Calculated properties

Within r2SCAN meta-GGA, interstitial hydrogen paired with off-centre substitutional oxygen on the iridium site in iridium (Ir) in Fm-3m, No. 225 (supercell: 108 sites, separation: 2.13 Å, shared host neighbors: none, Ir neighbors: 2 for H, 3 for O) is found to have a distance of the oxygen atom from its nominal lattice position of 1.17 Å.